Simulation summary

When AlCl(ads) on Cu(111) (surface cell area 0.9 nm²) is calculated with RPBE//rev-vdW-DF2 (remark: not checked against measurements; lies above a mixture of thinner and denser layers in rev-vdW-DF2), the E_ads per adsorbate at 3.3 nm⁻² (average, negative = bound) is -1.71 eV, the E_ads per adsorbate at 4.4 nm⁻² (average, negative = bound) is -1.70 eV and the E_ads per adsorbate at 7.8 nm⁻² (average, negative = bound) is -1.68 eV. We ran PBEsol on HSE06 geometries on an O vacancy (charge +2; 3.3 Å into the amorphous Al2O3 from the interface; nearest its centre are Al at 2.2 Å, O at 2.5 Å and Al at 2.5 Å) in a stack of Al2O3/In0.5Ga0.5As(001) stack (cation-terminated substrate) (remark: atoms' shifts narrowly missed their lab check; one small model of the interface; the alloy is an ordered stand-in) and found that its defect-induced Al 2p BE shift in the initial-state approximation (one atom, 2.9 Å from the defect center) is 0.85 eV, its defect-induced O 1s BE shift in the initial-state approximation (one atom, 3.0 Å from the defect center) is 0.17 eV, its defect-induced Al 2p BE shift in the initial-state approximation (one atom, 3.1 Å from the defect center) is 0.88 eV, its defect-induced Al 2p BE shift in the initial-state approximation (one atom, 3.2 Å from the defect center) is 0.66 eV and its defect-induced O 1s BE shift in the initial-state approximation (one atom, 3.2 Å from the defect center) is 0.47 eV. When a junction of two fcc Rh(111) electrodes with 3.6 H atoms per nm² between them (written bottom/top, close-packed rows ∥, the two leads aligned with each other) is calculated with r2SCAN (remark: an idealized interface), the Bader charge per area on the H (positive = electron loss) is -0.3 e/nm². When the ligand transfer O* + CF4 → O-CF3* + F*, which hands F to a top Al atom (originally bonded to 3 O) on clean α-Al2O3(0001) (1.37 nm² surface cell) is calculated with r2SCAN+rVV10 (remark: not checked against measurements), the intrinsic barrier from the adsorbed state is 1.69 eV, the transition state energy with respect to the separated reactants is 1.23 eV and the overall activation barrier (maximum energy increase from any state to a subsequent one) is 1.69 eV. When the gas-phase reaction ZnMe(NiPr2) → ZnMe(NHiPr) + propene is calculated with r2SCAN-D4//PBE0-D3(BJ) (remark: not checked against measurements), the heat of reaction at 298 K (ΔH, negative if exothermic) is 77.3 kJ mol⁻¹. We ran RPBE//rev-vdW-DF2 on the (103) surface of tetragonal Zr-Al compound ZrAl3 (No. 139) (outer planes as cut: Zr/Al/Al/Al at depths of 0.0/0.4/0.8/1.2 Å, axes: 4.0 × 4.0 × 17.3 Å) (remark: not checked against measurements) and found that its γ_surf (at mid-range chemical potentials) is 1.7 J/m^2. When gaseous Cu(CNMe) (name: (methyl isocyanide)copper) is calculated with ωB97M-V//ωB97X-D3(BJ), the Cu 4s component of the MO emptied upon vertical ionization is 73 %, the C 2s component of the MO emptied upon vertical ionization is 9 %, the fraction of the vertically ionized orbital outside the occupied free-atom shells is 15 % and the √⟨r²⟩ of the orbital emptied upon vertical ionization is 1.8 angstrom. We ran scalar-relativistic r2SCAN on the Os + Os system (two neutral atoms in free space) (lowest electronic state found, relative to the separated-atom limit) (remark: not checked against measurements) and found that its interaction energy at a separation of 1 Å is 291.0 eV.